{"formula": "NaSbO2", "sg": "C2/c", "xc": "DD-r2SCANH with spin-orbit coupling", "computed bandgap energy [eV]": 3.03}
{"formula": "CeMgF6", "sg": "Fm-3m", "xc": "HSE06", "computed bandgap energy [eV]": 5.29}
{"formula": "tetragonal HfIrPt2", "sg": "P4/mmm", "xc": "r2SCAN", "computed bandgap energy [eV]": 0.00}
{"formula": "LiPrSn", "sg": "P63mc", "xc": "r2SCAN", "remark": "4f levels left out", "computed bandgap energy [eV]": 0.00}
{"formula": "AgCuF5", "sg": "P-1", "xc": "HSE06", "computed bandgap energy [eV]": 2.22}
{"formula": "hexagonal CsVCl3", "sg": "P6_3/mmc", "xc": "r2SCAN+U+rVV10", "computed bandgap energy [eV]": 3.33}
{"formula": "monoclinic Cs2Ti2O5", "sg": "C2/m", "xc": "HSE06", "computed bandgap energy [eV]": 5.17}
{"formula": "orthorhombic NaCaAs", "sg": "Pnma", "xc": "HSE06", "computed bandgap energy [eV]": 1.77}
{"formula": "tetragonal BaCrO3", "sg": "P4/mbm", "xc": "r2SCAN+U", "computed bandgap energy [eV]": 0.53}
{"formula": "MgMn3CoNi3", "sg": "R-3m", "xc": "r2SCAN", "computed bandgap energy [eV]": 0.00}
{"formula": "monoclinic Mg2AlTaN4", "sg": "P2/m", "xc": "HSE06", "computed bandgap energy [eV]": 1.60}
{"formula": "tetragonal BiPaO4", "sg": "I4_1/amd", "xc": "HSE06", "computed bandgap energy [eV]": 3.44}